r2SCAN molecular dynamics gives one impact of a neutral 25 eV Ar atom on Mo(110) with 0.5 ML O in threefold hollows, (2×1) (normal-incidence trajectory aimed 0.1 Å off the highest atom (O), 0.10 Å from O at height 1.1 Å above the top and 1.65 Å from top-level Mo, slab at 0 K, at the moment the force on the projectile is greatest) (remark: one trajectory, not a mean) a force on the projectile of 24.7 eV/Å, a distance from the projectile to the nearest O atom of 1.56 Å, a depth of the projectile (below the host's highest atom, negative above it) of -2.15 Å and a kinetic energy of the projectile of 6.77 eV.
r2SCAN+rVV10 predicts that the reaction H(g) + CH3* → CH2* + H2(g) (abstraction by a radical) at a surface Si atom on 2×1-reconstructed 3C-SiC(001) surface, otherwise fully H-terminated (neighbouring Si atom carrying H, lateral cell area 1.52 nm²) (remark: the surface has already gained unpaired spins) has a zero-point correction to the activation barrier (from the adsorbed state) of -0.22 eV and a zero-point correction to the adsorption energy before reaction of 0.16 eV.
RPBE gives Ta-for-Ru substitution at the coincidence-site-lattice interface of RuAl(110) with O-terminated α-quartz SiO2(0001) (A = 1.26 nm² per solute, coincidence lattice of 10:6 surface meshes, azimuthal rotation 0°, SiO2 strained by 1.1% and -1%) (remark: not checked against measurements; an idealized interface, with no sites tried inside the SiO2; the partner has distorted; the host has moments that may be an artifact; the interface was relaxed in a higher electronic state) a segregation energy from a substitutional site in bulk RuAl (negative if bound) (most stable site) of -2.29 eV.
r2SCAN ΔSCF on r2SCAN+rVV10 geometries predicts that a surface Co atom (bonded to 9 Co, and to Cl and W of the adsorbate; 0.2 Å above the adsorbate-free surface's top heavy atom; one of 3 alike) beside intact adsorbed WCl5 on bare Co(0001) slab (surface concentration Γ = 1.19 nm⁻²) (remark: its lab check passed, but had no case like this; about the mean of a spin-split line) has a core-level Co 2p3/2 binding-energy shift (relative to the substrate's own line) of -0.14 eV, an initial-state part of the Co 2p3/2 shift (relative to the substrate's own line) of -0.13 eV and a final-state (screening) part of the Co 2p3/2 shift (relative to the substrate's own line) of -0.01 eV.
HISS gives the Al-vacancy pair (Al_Si–V_N) in beta-N4Si3 (N site, CN = 3 (Si), d_avg = 1.73 Å, M = 0 μB (q = 0), 1 μB (q = -1)) (remark: from an extrapolated curve; such barriers missed their lab check, and real ones can be far lower) a classical capture barrier from the configuration-coordinate curves (electron capture at charge 0) of 0.30 eV.
HSE06 on r2SCAN geometries predicts that a Zn atom (bonded to 4 O; 3.11 Å from the defect) at two interstitial H from a split H2 (charge 0; as one H on metal and a hydroxyl; the metals nearest to either H are Zn at 1.7 Å, Zn at 1.7 Å, Zn at 2.3 Å, Zn at 2.4 Å and Zn at 2.6 Å) in amorphous In-Zn-O with In:Zn = 1:5 (remark: such values missed their lab check; a learned potential made the glass) has a quadrupole coupling C_Q of ⁶⁷Zn of 21.6 MHz.
r2SCAN+rVV10 predicts that a free-standing (101) slab of tetragonal (P42/nmc) Hf0.5Zr0.5O2 with 6 cation layers (indices defined for lattice constants 3.6, 3.6, 5.2 Å, hafnium and zirconium occupying alternate planes, double-sided adsorption with 2 H2O per side in a 45 Å² cell) (remark: not checked against measurements; sensitive to the arrangement of H) has a magnitude of the difference between its faces' vacuum levels of 0.30 eV and a change in ionisation energy from the bare film (from the bulk band edge, mean of both faces) of -0.46 eV.
r2SCAN+rVV10 gives the etch step CH3Cl(g) → CH3 (on 1 As) + Cl (on 1 In) (CH3Cl breaking its C-Cl bond) on clean InAs(110) surface (supercell cross-section 1.57 nm²) a Cl-C distance at the transition state (a bond that the reaction breaks) of 2.20 Å and a lower bound on the transition state's imaginary frequency of 415 cm-1.
HISS predicts that a regular Hf atom (as a self-trapping site) near the interface of amorphous HfO2 on amorphous In3GaZn2O8 (site in the amorphous HfO2 film, 2.4 Å off interface 1, CN = 6 (O)) (remark: one site in one model; includes a wider rearrangement of the stack; involves a charge at which the stack's own anions bond to each other; not converged with the cell's size; the same calculation in HSE06 missed its lab check) has a transition level above valence band of amorphous In3GaZn2O8 (+2/0) of 0.91 eV.
r2SCAN+rVV10 gives the reaction OH* + HCOOH → O2CH* + H2O (surface group's replacement) on amorphous InGaZnO4 with a surface OH density of 6.9 nm⁻² (slab area 1.16 nm² per cell) (remark: one patch of a glass that a learned potential made) a highest occupied level of the slab (before the step, relative to vacuum) of -5.86 eV, a lowest unoccupied level of the slab (before the step, relative to vacuum) of -3.99 eV, a highest occupied level of the slab (after the step, with any gaseous product gone, relative to vacuum) of -5.68 eV and a lowest unoccupied level of the slab (after the step, with any gaseous product gone, relative to vacuum) of -3.86 eV.
r2SCAN on HSE06 geometries predicts that Au on Si's site next to interstitial vanadium (V, which isn't a vacancy) in diamond cubic Si [Fd-3m] (charge +1, spin 1/2, about C2v symmetry, nucleus: Si with 3 Si at 2.33 to 2.36 Å and 1 Au at 2.40 Å, 4.65 Å from the atom with the most spin, mean of 2 alike) (remark: the ground state is unsure; may be spin-contaminated) has a net spin on the atom (in its Voronoi cell) of -0.174 electrons.
PBEsol ΔSCF on r2SCAN+rVV10 geometries predicts that a surface Hf atom (bonded to 6 O, and to O of the adsorbate; 1.1 Å below the adsorbate-free surface's top heavy atom) beside adsorbed atomic O on hydroxylated m-HfO2(001) slab with 7.6 bridge-bonded OH per nm² of surface (surface concentration Γ = 0.95 nm⁻²) (remark: its lab check passed, but had no case like this; its calibration, in a metal, may not carry over; less sure for a transition metal in a compound) has a core-level Hf 4f7/2 binding energy (from the vacuum level of the adsorbate-free surface, calibrated to one measured line) of 21.12 eV.
r2SCAN+rVV10 gives the reaction Fe(CO)5 → Fe(CO)4* + CO (neutral ligand's displacement) on hydroxylated α-Al2O3(0001) with 15.3 bridging OH/nm² (periodic surface cell, 1.37 nm²) (remark: not checked against measurements) an activation barrier (from the adsorbed state) of 1.84 eV, a transition-state energy (relative to the separated reactants) of 1.25 eV, a reverse barrier (from the adsorbed products) of 0.81 eV and an overall barrier (largest rise from any state to a later one, desorption included) of 1.84 eV.
PBEsol gives the band of the antisymmetric deformation of CH3 bonded to N (12 modes per cell) at the reacting site after the step O-H* + Hf(NMe2)4 → O-Hf(NMe2)3* + HNMe2 on Si0.5Ge0.5(100) with OH on the Si atom and H on the Ge atom of every dimer, alternating sides along the row (supercell cross-section 1.2 nm²) (remark: one random arrangement of the alloy; the product may have lower forms) a harmonic wavenumber (intensity-weighted mean) of 1410 cm-1.
rev-vdW-DF2 gives the band of the umbrella of CH3 bonded to C (2 modes per cell) at the reacting site after the step O-H* + Hf(MeCp)2Me(OMe) → O-Hf(MeCp)2Me* + MeOH on low-cristobalite SiO2(101) (single-silanol coverage: 4.9 nm⁻²) (supercell cross-section 1.6 nm²) (remark: such values missed their lab check in r2SCAN+rVV10; the product may have lower forms) a harmonic wavenumber (intensity-weighted mean) of 1367 cm-1.
rev-vdW-DF2 on r2SCAN+rVV10 geometries predicts that one H2O molecule in In2O3 in the amorphous state (most stable site in a single supercell, center 2.03 Å from the nearest unperturbed host atom, shortest guest–host distance d(H–O) = 1.31 Å) (remark: not checked against measurements; a learned potential made the glass; bonds of the glass change; for the intact gas, which may also react with the glass; the energy may include a settling of the glass) has a solution energy (from the free gas, negative if bound) of 0.16 eV.